First-principles data

Crystal, Symmetry, Case, Theory, Calculated band gap [eV]
Mg2ScAs2, "P-3m1, no. 164", -2% biaxial strain parallel to (10-10), HSE06+D3(BJ), 0.00